r²SCAN predicts that Cu2PbO2 (copper lead oxide) (space group C2/c, #15) (under biaxial strain of -2.25% in the (010) plane, other dimensions fixed) has a mean nearest-neighbour (NN) spacing of 1.922 Å, a minimum distance from Pb to its nearest neighbors of 2.264 Å and a d_max from Pb to its first coordination shell of 2.443 Å.
PBEsol predicts that AgNCO (space group R3m, #160) (lattice parameters set to NaNCO values) has a mean nearest-neighbour (NN) spacing of 1.483 Å and a mean Ag-site bond distance (CN = 6) of 2.473 Å.
r²SCAN gives InAlGa2O6 (indium aluminum gallium oxide) (space group Cm, #8) (+3.6% uniaxial deformation along [100], cell otherwise fixed) a mean nearest-neighbour (NN) spacing of 1.896 Å, a minimum distance from In to its nearest neighbors of 2.031 Å and a d_max from In to its first coordination shell of 2.086 Å.
PBEsol predicts that TiNbO4 (titanium niobium oxide) (space group I-4m2, #119) (under biaxial strain of +2.4% in the (001) plane, other dimensions fixed) has a mean nearest-neighbour (NN) spacing of 2.009 Å, a minimum distance from O to its nearest neighbors of 2.003 Å and a d_max from O to its first coordination shell of 2.035 Å.
PBE+D3(BJ) predicts that In4Se3S (space group P3m1) (+2% biaxial strain in the (0001) plane, other dimensions held) has a mean nearest-neighbour (NN) spacing of 2.651 Å, a minimum distance from Se to its nearest neighbors of 2.671 Å and a d_max from Se to its first coordination shell of 2.674 Å.
PBE gives NiAs-type TiSb (space group P63/mmc) (on the lattice of PtSb) a mean nearest-neighbour (NN) spacing of 2.788 Å and a mean Ti-site bond distance (CN = 8) of 2.796 Å.
PBEsol gives InScAlN3 (indium scandium aluminum nitride) (space group P3m1, #156) (lattice parameters set to InGaAlN3 values) a mean nearest-neighbour (NN) spacing of 1.953 Å and a mean Sc-site bond distance (CN = 4) of 2.018 Å.
PBE predicts that ZrTi2Nb2N5 (zirconium titanium niobium nitride) (space group R3m, #160) (applied [0001]–[1-100] shear of +1.5%) has a mean nearest-neighbour (NN) spacing of 2.166 Å, a minimum distance from Ti to its nearest neighbors of 2.126 Å and a d_max from Ti to its first coordination shell of 2.171 Å.
PBE predicts that In2Ga3N2As3 (space group Imm2, #44) (+1% uniaxial deformation along [100], cell otherwise fixed) has a mean nearest-neighbour (NN) spacing of 2.328 Å, a minimum distance from As to its nearest neighbors of 2.445 Å and a d_max from As to its first coordination shell of 2.612 Å.
PBE gives B20 CoSi (space group P2_13, #198) (lattice parameters set to CoGe values) a mean nearest-neighbour (NN) spacing of 2.346 Å and a mean Si-site bond distance (CN = 13) of 2.669 Å.
PBEsol gives 21R-SiC (space group R3m, #160) (under biaxial strain of +1.6% in the (0001) plane, other dimensions fixed) a mean nearest-neighbour (NN) spacing of 1.898 Å, a minimum distance from C to its nearest neighbors of 1.896 Å and a d_max from C to its first coordination shell of 1.912 Å.
PBE gives orthorhombic Ca2Sn (applied [010]–[100] shear of +0.75%) a mean nearest-neighbour (NN) spacing of 3.221 Å, a minimum distance from Sn to its nearest neighbors of 3.158 Å and a d_max from Sn to its first coordination shell of 3.708 Å.
PBE predicts that InGaAs2 (indium gallium arsenide) (space group P3m1, #156) (under biaxial strain of -3% in the (10-10) plane, other dimensions fixed) has a mean nearest-neighbour (NN) spacing of 2.488 Å, a minimum distance from In to its nearest neighbors of 2.578 Å and a d_max from In to its first coordination shell of 2.613 Å.
r²SCAN predicts that K5PS4Cl2 (space group Amm2) (on the lattice of Ag5PS4Cl2) has a mean nearest-neighbour (NN) spacing of 2.402 Å and a mean radius of the first coordination shell around the potassium site of 2.745 Å.
PBEsol predicts that O3-type NaCrS2 (under biaxial strain of -3% in the (0001) plane, other dimensions fixed) has a mean nearest-neighbour (NN) spacing of 2.462 Å, a minimum distance from Cr to its nearest neighbors of 2.364 Å and a d_max from Cr to its first coordination shell of 2.364 Å.
r²SCAN gives SrCu2O2 (strontium copper oxide) (space group I4_1/amd, #141) (under biaxial strain of +2% in the (110) plane, other dimensions fixed) a mean nearest-neighbour (NN) spacing of 1.988 Å, a minimum distance from O to its nearest neighbors of 1.853 Å and a d_max from O to its first coordination shell of 1.853 Å.